tetragonal CoNi5Al2 (#139)
functional: r2SCAN
net spin moment: 0.4 Bohr magnetons per atom

hexagonal ScHf3N4 (#194)
functional: r2SCAN
net spin moment: 0.0 Bohr magnetons per atom

monoclinic La11Ni8Sb11 (#5)
functional: r2SCAN+rVV10
net spin moment: 0.0 Bohr magnetons per atom

tetragonal NaGe3P3 (#83)
functional: r2SCAN+rVV10
net spin moment: 0.0 Bohr magnetons per atom

monoclinic Sc5Te6Se2 (#12)
functional: r2SCAN+rVV10
net spin moment: 0.0 Bohr magnetons per atom

orthorhombic Ti3SnO8 (#71)
functional: HSE06
net spin moment: 0.0 Bohr magnetons per atom

trigonal Ti4ON (#164)
functional: r2SCAN
net spin moment: 0.0 Bohr magnetons per atom

tetragonal CaMgBi (#139)
functional: r2SCAN+rVV10
net spin moment: 0.0 Bohr magnetons per atom

tetragonal ZnIn2SiAs4 (#82)
functional: r2SCAN
net spin moment: 0.0 Bohr magnetons per atom

cubic Mg4N2Se (#227)
functional: r2SCAN+rVV10
net spin moment: 0.0 Bohr magnetons per atom

triclinic Sr4La2Bi2Mg3NiTa2Sb2O24 (#2)
functional: r2SCANh
remark: the magnetic order is undecided
net spin moment: 0.1 Bohr magnetons per atom

triclinic Cu12Hg5Sn6BPSe18S5 (#1)
functional: r2SCANh
net spin moment: 0.0 Bohr magnetons per atom

trigonal RbSc6N3S4 (#164)
functional: r2SCAN
net spin moment: 0.0 Bohr magnetons per atom

V13S27 (P21)
functional: r2SCAN+rVV10
remark: the magnetic order is undecided
net spin moment: 0.5 Bohr magnetons per atom

hexagonal Cu3Ge (copper germanide) (#194)
functional: r2SCAN
net spin moment: 0.0 Bohr magnetons per atom

orthorhombic Cu3SeI2 (#44)
functional: r2SCAN
net spin moment: 0.0 Bohr magnetons per atom

hexagonal NiRh3 (#194)
functional: r2SCAN
net spin moment: 0.8 Bohr magnetons per atom

rhombohedral Ti2SiTe2 (#166)
functional: r2SCAN+rVV10
net spin moment: 0.0 Bohr magnetons per atom

cubic K4(PO4)(OH) (#198)
functional: r2SCAN
net spin moment: 0.0 Bohr magnetons per atom

Na5WSbSe8 (C2)
functional: r2SCAN
net spin moment: 0.0 Bohr magnetons per atom

tetragonal CuGaGe2P4 (#121)
functional: HSE06+D3
net spin moment: 0.0 Bohr magnetons per atom

CdZn2F6 (Pbcn)
functional: r2SCAN
net spin moment: 0.0 Bohr magnetons per atom

orthorhombic (HCl)(PF5)7 (#38)
functional: r2SCAN+rVV10
net spin moment: 0.0 Bohr magnetons per atom

PdGaF7 (P-1)
functional: r2SCAN+rVV10
net spin moment: 0.0 Bohr magnetons per atom

triclinic AlPO4 (aluminum phosphate) (#2)
functional: r2SCAN
net spin moment: 0.0 Bohr magnetons per atom

rhombohedral Cd4ZnTe2Se3 (#160)
functional: r2SCAN
net spin moment: 0.0 Bohr magnetons per atom

Ba3SnSi2O8 (C2)
functional: r2SCAN
net spin moment: 0.0 Bohr magnetons per atom

tetragonal Co39Ni40 (#87)
functional: r2SCAN
net spin moment: 1.3 Bohr magnetons per atom

orthorhombic CsSc4Ir12Zn2Sn2 (#65)
functional: r2SCAN
net spin moment: 0.0 Bohr magnetons per atom

Re3I5Cl4 (P21/m)
functional: r2SCAN
net spin moment: 0.0 Bohr magnetons per atom

tetragonal Ba2LaSF5 (#129)
functional: r2SCAN
net spin moment: 0.0 Bohr magnetons per atom

cubic rubidium antimonide
functional: r2SCAN+rVV10
net spin moment: 0.0 Bohr magnetons per atom